Formula, System, Theory, Remark, Result
amorphous In-Ga-Zn-O (In:Ga:Zn = 2:1:3), "Zn atom (bonded to 4 O and 1 H; to 4 O without the defect; 2.18 Å from the defect) at an O vacancy with one H 2.6 Å away (charge -1; as H on metal; the missing O was bonded to 3 In and 1 Zn; the metals nearest to the vacant site are In at 1.8 Å, Zn at 2.3 Å, In at 2.3 Å, In at 2.6 Å and Zn at 2.8 Å)", r2SCAN meta-GGA, "such values missed their lab check; a learned potential made the glass; it may ionize in a larger cell; metals trap two of the electrons, and in HSE06 such forms are almost never as stable as charge +1", ⁶⁷Zn NQCC (C_Q) -14.5 MHz; EFG asymmetry parameter η 0.35
amorphous In-Ga-Zn oxide (In:Ga:Zn = 1:3:6), "Zn atom (bonded to 3 O and 1 H; to 4 O without the defect; 1.66 Å from the defect) at an O vacancy holding one H (charge -1; as H on metal; the missing O was bonded to 1 In, 1 Ga and 2 Zn; nearest metals Zn at 1.9 Å, Zn at 2.0 Å, Ga at 2.0 Å, In at 2.2 Å and Zn at 2.8 Å)", HSE06 on r²SCAN geometries, "such values missed their lab check; a learned potential made the glass; it may ionize in a larger cell; metals trap two of the electrons, and in HSE06 such forms are almost never as stable as charge +1", ⁶⁷Zn NQCC (C_Q) -24.6 MHz
amorphous Ga-Zn oxide (Ga:Zn = 1:5), "Zn atom (bonded to 4 O at 1.92 to 2.02 Å) (the lower in coupling of 2 such), defect-free, quenched sample 5", HSE06 on r²SCAN geometries, such values missed their lab check; a learned potential made the glass, ⁶⁷Zn NQCC (C_Q) -21.1 MHz
amorphous GaZnO_x (Ga/Zn = 1/2), "Zn atom (neighbours O at 1.93, 1.95, 1.97 and 2.06 Å; nearest metal Zn at 2.98 Å; 2.24 Å from the defect) at an O vacancy (charge +2; the missing O was bonded to 1 Ga and 3 Zn; nearest metals Ga at 1.8 Å, Zn at 2.2 Å, Zn at 2.3 Å, Zn at 2.3 Å and Zn at 3.1 Å)", r2SCAN meta-GGA, "such values missed their lab check; a learned potential made the glass; the sign means little, as η is near 1", ⁶⁷Zn NQCC (C_Q) 8.2 MHz; EFG asymmetry parameter η 0.93